Simulation summary

r²SCAN run on C15 TaV2 [Fd-3m] finished: density of states at the Fermi level with spin-orbit coupling = 1.39 per eV per atom, SOC-corrected cohesive energy = 5.72 eV per atom
r²SCAN run on Hf6 O1 Zn6 [Fd-3m] finished: density of states at the Fermi level with spin-orbit coupling = 0.79 per eV per atom, SOC-corrected cohesive energy = 4.36 eV per atom
r²SCAN run on C3 Hf4 [R-3m] finished: density of states at the Fermi level with spin-orbit coupling = 0.38 per eV per atom, SOC-corrected cohesive energy = 7.66 eV per atom
r2SCAN+rVV10 run on ordered Hg0.8Cd0.2S [P3m1] finished: density of states at the Fermi level with spin-orbit coupling = 0.009 per eV per atom
r2SCAN+rVV10 run on Mo3 S4 Se2 Te2 W1 [P3m1] finished: density of states at the Fermi level with spin-orbit coupling = 0.07 per eV per atom
r2SCAN+rVV10 run on Ba4 Bi3 [I-43d] finished: density of states at the Fermi level with spin-orbit coupling = 0.56 per eV per atom
r²SCAN run on Ag1 Cu1 O4 Pt1 [C2/m] finished: density of states at the Fermi level with spin-orbit coupling = 0.18 per eV per atom
r²SCAN run on Ba1 O3 Ta1 [Pm-3m] finished: density of states at the Fermi level with spin-orbit coupling = 0.23 per eV per atom